When AgMnF4 [I4_1md] is calculated with r²SCAN+U, the n-type DOS effective mass is 8.8 m0, the effective density of states at the conduction band edge at 300 K is 6.5e+20 per cm³, the spacing of the two lowest conduction bands in the spin channel of the CBM is 0.00 eV, the absolute energy difference between the majority- and minority-spin conduction band edges is 1.80 eV, the hole effective mass is 3.3 m0 and the density of states effective mass of holes is 2.0 m0. We ran r²SCAN+U+rVV10 on jokokuite (MnSO4·5H2O) and found that its n-type DOS effective mass is 0.31 m0, its effective density of states at the conduction band edge at 300 K is 4.4e+18 per cm³, its spacing of the two lowest conduction bands in the spin channel of the CBM is 1.41 eV, its absolute energy difference between the majority- and minority-spin conduction band edges is 0.23 eV, its hole effective mass is 10 m0 and its density of states effective mass of holes is 7.6 m0. When PbTe2 [Pnnm] is calculated with r²SCAN+rVV10, the n-type DOS effective mass is 0.99 m0, the effective density of states at the conduction band edge at 300 K is 2.5e+19 per cm³, the E_CB2 − E_CB1 is 0.00 eV, the hole effective mass is 0.47 m0, the density of states effective mass of holes is 1.3 m0 and the effective density of states at the valence band edge at 300 K is 3.7e+19 per cm³. When C9H14N3O10S3Sm [P-1] is calculated with r²SCAN+rVV10, the n-type DOS effective mass is 7.8 m0, the effective density of states at the conduction band edge at 300 K is 5.5e+20 per cm³, the E_CB2 − E_CB1 is 0.01 eV, the hole effective mass is 8.5 m0, the density of states effective mass of holes is 7.3 m0 and the effective density of states at the valence band edge at 300 K is 5e+20 per cm³. When Cm4VO4Se4 [C2/m] is calculated with r2SCAN, the n-type DOS effective mass is 9.8 m0, the effective density of states at the conduction band edge at 300 K is 7.7e+20 per cm³, the spacing of the two lowest conduction bands in the spin channel of the CBM is 0.00 eV, the hole effective mass is 2.0 m0, the density of states effective mass of holes is 5.6 m0 and the effective density of states at the valence band edge at 300 K is 3.4e+20 per cm³. When BaPb(CO3)2 [C2/c] is calculated with r2SCAN, the n-type DOS effective mass is 3.2 m0, the effective density of states at the conduction band edge at 300 K is 1.4e+20 per cm³, the E_CB2 − E_CB1 is 0.12 eV, the hole effective mass is 3.2 m0, the density of states effective mass of holes is 7.8 m0 and the effective density of states at the valence band edge at 300 K is 5.5e+20 per cm³. We ran r2SCAN on Cs2C2 [P-62m] and found that its n-type DOS effective mass is 0.77 m0, its effective density of states at the conduction band edge at 300 K is 1.7e+19 per cm³, its E_CB2 − E_CB1 is 0.00 eV, its hole effective mass is 2.5 m0, its density of states effective mass of holes is 3.0 m0 and its effective density of states at the valence band edge at 300 K is 1.3e+20 per cm³. When GaSb4F13 [I-4] is calculated with r2SCAN, the n-type DOS effective mass is 1.9 m0, the effective density of states at the conduction band edge at 300 K is 6.3e+19 per cm³, the E_CB2 − E_CB1 is 0.21 eV, the hole effective mass is 18 m0, the density of states effective mass of holes is 9.6 m0 and the effective density of states at the valence band edge at 300 K is 7.5e+20 per cm³. We ran r²SCAN+U+rVV10 on CsMnCl3 [R-3m] and found that its n-type DOS effective mass is 5.6 m0, its effective density of states at the conduction band edge at 300 K is 3.3e+20 per cm³, its spacing of the two lowest conduction bands in the spin channel of the CBM is 0.02 eV, its hole effective mass is 8.5 m0, its density of states effective mass of holes is 12 m0 and its effective density of states at the valence band edge at 300 K is 1e+21 per cm³. We ran r²SCAN+rVV10 on Tl3LaSm2S6 [C2/m] and found that its n-type DOS effective mass is 3.5 m0, its effective density of states at the conduction band edge at 300 K is 1.7e+20 per cm³, its E_CB2 − E_CB1 is 0.04 eV, its hole effective mass is 0.39 m0, its density of states effective mass of holes is 0.41 m0 and its effective density of states at the valence band edge at 300 K is 6.5e+18 per cm³. When LaCuTe2 [P2_1/c] is calculated with r²SCAN+rVV10, the n-type DOS effective mass is 0.34 m0, the effective density of states at the conduction band edge at 300 K is 4.9e+18 per cm³, the E_CB2 − E_CB1 is 0.93 eV, the hole effective mass is 0.68 m0, the density of states effective mass of holes is 0.75 m0 and the effective density of states at the valence band edge at 300 K is 1.6e+19 per cm³. We ran r2SCAN on LaWBO6 [P2_1] and found that its n-type DOS effective mass is 4.6 m0, its effective density of states at the conduction band edge at 300 K is 2.5e+20 per cm³, its E_CB2 − E_CB1 is 0.01 eV, its hole effective mass is 3.6 m0, its density of states effective mass of holes is 6.3 m0 and its effective density of states at the valence band edge at 300 K is 4e+20 per cm³. We ran r2SCAN on Ag3In(AsO4)2 [C2/m] and found that its n-type DOS effective mass is 0.31 m0, its effective density of states at the conduction band edge at 300 K is 4.3e+18 per cm³, its E_CB2 − E_CB1 is 3.44 eV, its hole effective mass is 4.5 m0, its density of states effective mass of holes is 6.5 m0 and its effective density of states at the valence band edge at 300 K is 4.1e+20 per cm³. We ran r2SCAN on LiTl2Np3O12 [R-3m] and found that its n-type DOS effective mass is 18 m0, its effective density of states at the conduction band edge at 300 K is 2e+21 per cm³, its E_CB2 − E_CB1 is 0.00 eV, its hole effective mass is 2.3 m0, its density of states effective mass of holes is 2.3 m0 and its effective density of states at the valence band edge at 300 K is 8.6e+19 per cm³. We ran r2SCAN on CsFeIO6 [P312] and found that its n-type DOS effective mass is 5.7 m0, its effective density of states at the conduction band edge at 300 K is 3.4e+20 per cm³, its spacing of the two lowest conduction bands in the spin channel of the CBM is 0.48 eV, its hole effective mass is 9.3 m0, its density of states effective mass of holes is 8.9 m0 and its effective density of states at the valence band edge at 300 K is 6.7e+20 per cm³. When MgGaVO4 [P4_1] is calculated with r²SCAN+U, the n-type DOS effective mass is 20 m0, the effective density of states at the conduction band edge at 300 K is 2.2e+21 per cm³, the spacing of the two lowest conduction bands in the spin channel of the CBM is 0.00 eV, the hole effective mass is 41 m0, the density of states effective mass of holes is 18 m0 and the effective density of states at the valence band edge at 300 K is 1.9e+21 per cm³. When Na2VCl4 [Cmmm] is calculated with r²SCAN+U, the n-type DOS effective mass is 5.7 m0, the effective density of states at the conduction band edge at 300 K is 3.4e+20 per cm³, the spacing of the two lowest conduction bands in the spin channel of the CBM is 0.11 eV, the hole effective mass is 26 m0, the density of states effective mass of holes is 22 m0 and the effective density of states at the valence band edge at 300 K is 2.6e+21 per cm³. When Y2MnS4 [Fd-3m] is calculated with r2SCAN, the n-type DOS effective mass is 0.54 m0, the effective density of states at the conduction band edge at 300 K is 9.9e+18 per cm³, the spacing of the two lowest conduction bands in the spin channel of the CBM is 0.28 eV, the hole effective mass is 1.2 m0, the density of states effective mass of holes is 1.9 m0 and the effective density of states at the valence band edge at 300 K is 6.8e+19 per cm³. When C8H21Cl2NOPdS2 [P-1] is calculated with r²SCAN+rVV10, the n-type DOS effective mass is 15 m0, the effective density of states at the conduction band edge at 300 K is 1.4e+21 per cm³, the E_CB2 − E_CB1 is 0.00 eV, the hole effective mass is 8.1 m0, the density of states effective mass of holes is 7.3 m0 and the effective density of states at the valence band edge at 300 K is 5e+20 per cm³. When Cm(HF)(BF4)2F [P2_1/m] is calculated with r2SCAN, the n-type DOS effective mass is 46 m0, the effective density of states at the conduction band edge at 300 K is 7.8e+21 per cm³, the spacing of the two lowest conduction bands in the spin channel of the CBM is 0.01 eV, the density of states effective mass of holes is 42 m0, the effective density of states at the valence band edge at 300 K is 6.9e+21 per cm³ and the spacing between the uppermost valence band and the next one of like spin is 0.02 eV. When FeGa2S4 [I-42m] is calculated with r2SCAN, the n-type DOS effective mass is 0.99 m0, the effective density of states at the conduction band edge at 300 K is 2.5e+19 per cm³, the spacing of the two lowest conduction bands in the spin channel of the CBM is 0.55 eV, the hole effective mass is 8.0 m0, the density of states effective mass of holes is 13 m0 and the effective density of states at the valence band edge at 300 K is 1.2e+21 per cm³. We ran r2SCAN on Li2P3 [C2/m] and found that its n-type DOS effective mass is 0.60 m0, its effective density of states at the conduction band edge at 300 K is 1.2e+19 per cm³, its E_CB2 − E_CB1 is 0.87 eV, its hole effective mass is 1.3 m0, its density of states effective mass of holes is 3.0 m0 and its effective density of states at the valence band edge at 300 K is 1.3e+20 per cm³. When K2CdP2O6 [C2/m] is calculated with r2SCAN, the n-type DOS effective mass is 0.69 m0, the effective density of states at the conduction band edge at 300 K is 1.4e+19 per cm³, the E_CB2 − E_CB1 is 2.23 eV, the hole effective mass is 1.1 m0, the density of states effective mass of holes is 3.0 m0 and the effective density of states at the valence band edge at 300 K is 1.3e+20 per cm³. When LaPaSi2O8 [I-4m2] is calculated with r2SCAN, the n-type DOS effective mass is 22 m0, the effective density of states at the conduction band edge at 300 K is 2.6e+21 per cm³, the E_CB2 − E_CB1 is 0.01 eV, the hole effective mass is 2.0 m0, the density of states effective mass of holes is 8.9 m0 and the effective density of states at the valence band edge at 300 K is 6.6e+20 per cm³. When La2PrNdO4Se3 [Amm2] is calculated with r2SCAN, the n-type DOS effective mass is 0.88 m0, the effective density of states at the conduction band edge at 300 K is 2.1e+19 per cm³, the E_CB2 − E_CB1 is 1.06 eV, the hole effective mass is 0.54 m0, the density of states effective mass of holes is 3.0 m0 and the effective density of states at the valence band edge at 300 K is 1.3e+20 per cm³. When LuRu3O9 [P2_1/m] is calculated with r2SCAN, the n-type DOS effective mass is 2.7 m0, the effective density of states at the conduction band edge at 300 K is 1.1e+20 per cm³, the spacing of the two lowest conduction bands in the spin channel of the CBM is 0.00 eV, the hole effective mass is 5.3 m0, the density of states effective mass of holes is 9.3 m0 and the effective density of states at the valence band edge at 300 K is 7.1e+20 per cm³. When C5H3Ag2N3O5 [P21/c] is calculated with r²SCAN+rVV10, the n-type DOS effective mass is 19 m0, the effective density of states at the conduction band edge at 300 K is 2e+21 per cm³, the E_CB2 − E_CB1 is 0.00 eV, the hole effective mass is 8.3 m0, the density of states effective mass of holes is 12 m0 and the effective density of states at the valence band edge at 300 K is 1e+21 per cm³. When C14H32N6 [P-1] is calculated with r²SCAN+rVV10, the n-type DOS effective mass is 1.7 m0, the effective density of states at the conduction band edge at 300 K is 5.8e+19 per cm³, the E_CB2 − E_CB1 is 0.34 eV, the hole effective mass is 3.5 m0, the density of states effective mass of holes is 5.8 m0 and the effective density of states at the valence band edge at 300 K is 3.5e+20 per cm³. We ran r²SCAN+U on TlCeIn2Br6 [R3] and found that its n-type DOS effective mass is 27 m0, its effective density of states at the conduction band edge at 300 K is 3.5e+21 per cm³, its spacing of the two lowest conduction bands in the spin channel of the CBM is 0.00 eV, its absolute energy difference between the majority- and minority-spin conduction band edges is 0.86 eV, its density of states effective mass of holes is 18 m0 and its effective density of states at the valence band edge at 300 K is 2e+21 per cm³. We ran r²SCAN+U on Na2BaUF8 [P1] and found that its n-type DOS effective mass is 25 m0, its effective density of states at the conduction band edge at 300 K is 3.1e+21 per cm³, its spacing of the two lowest conduction bands in the spin channel of the CBM is 0.23 eV, its absolute energy difference between the majority- and minority-spin conduction band edges is 1.11 eV, its density of states effective mass of holes is 25 m0 and its effective density of states at the valence band edge at 300 K is 3.2e+21 per cm³. We ran r²SCAN+rVV10 on La2HgI6 [P-31m] and found that its n-type DOS effective mass is 11 m0, its effective density of states at the conduction band edge at 300 K is 9.1e+20 per cm³, its E_CB2 − E_CB1 is 0.00 eV, its hole effective mass is 0.81 m0, its density of states effective mass of holes is 0.77 m0 and its effective density of states at the valence band edge at 300 K is 1.7e+19 per cm³. We ran r2SCAN on Na2YRhO4 [P2/m] and found that its n-type DOS effective mass is 3.0 m0, its effective density of states at the conduction band edge at 300 K is 1.3e+20 per cm³, its E_CB2 − E_CB1 is 0.76 eV, its hole effective mass is 2.4 m0, its density of states effective mass of holes is 3.7 m0 and its effective density of states at the valence band edge at 300 K is 1.8e+20 per cm³.